{"formula": "CoNiTe4 (cobalt nickel telluride)", "sg": "P21/c", "xc": "rSCAN", "remark": "doubtful: it includes the strain energy of another functional's geometry", "energy of mixing ΔE_mix (reference states: NiTe2 and CoTe2, both in space group Pa-3) [meV/atom]": -3.770}